We ran DFT (r2SCAN) on monoclinic calcium bismuth aluminum oxide (Ca$_2$BiAlO$_6$) in P2$_1$/c and found that its nearest neighbours (Al–O) is 1.93 Å, its nearest neighbours (Bi–O) is 2.09 Å and its nearest neighbours (Ca–O) is 2.33 Å. When orthorhombic Pt-Au compound Pt$_8$Au in Immm is calculated with DFT (r2SCAN), the resistivity times mean free path along worst axis is 6.16 ×10⁻¹⁶ Ω m². We ran r²SCAN+rVV10 on Na3LiHf2Te6 in C2/m and found that its field gradient Vzz (Li) is -0.013 ×10²¹ V/m², its field gradient's asymmetry (Li) is 0.20, its quadrupole coupling size (Li) is 0.013 MHz, its highest NQR line (Li) is 0.006 MHz, its field gradient Vzz (Hf) is -2.54 ×10²¹ V/m² and its field gradient's asymmetry (Hf) is 0.03. When tetragonal Pd-Cu-Ag compound Pd$_5$Cu$_4$Ag in P4/mmm is calculated with DFT (r2SCAN), the states at the Fermi level is 0.54 per eV per atom. When cubic Mg-Ni-Rh-Ga compound MgNiRhGa in F$\bar{4}$3m is calculated with DFT (r2SCAN), the absorption of a small sphere in water (400 to 700 nm) is 22 μm²/μm³ and the absorption of a small sphere in water (700 to 1350 nm) is 6.9 μm²/μm³. When orthorhombic FeSb(P$_2$O$_7$)$_2$ in Pna2$_1$ is calculated with hybrid DFT (HSE06), the sizes of the largest moments within atomic spheres (Fe) is 4.13 μB. We ran DFT (r2SCAN) on cubic aluminum silicide (Al$_{12}$Si) in Im$\bar{3}$ and found that its mean Bader basin volume (Al) is 15.9 Å³ and its mean Bader basin volume (Si) is 25.0 Å³. We ran DFT (r2SCAN) on orthorhombic lanthanum indium silicide (La$_2$In$_3$Si) in Pmm2 and found that its interband ε2 (3 eV) is 16 and its interband ε2 (5 eV) is 7.7. We ran hybrid DFT (HSE06) on monoclinic K$_2$(H$_3$PO$_4$)(SeO$_4$) in Pc and found that its calculated band gap is 6.41 eV. When CaLa3Rh2Si6 in P6/mmm is calculated with DFT (r2SCAN), the mean Bader charge (Ca) is 1.38 e, the mean Bader charge (La) is 1.56 e, the mean Bader charge (Rh) is -1.26 e and the mean Bader charge (Si) is -0.59 e. When NaTl2YF6 in C2/m is calculated with DFT (r2SCAN), the volume is 17.1 Å³/atom. When monoclinic LaAgMgFeO$_6$ in Pc is calculated with r²SCAN+U, the energy above hull is 138 meV/atom and the density is 5.84 g/cm³.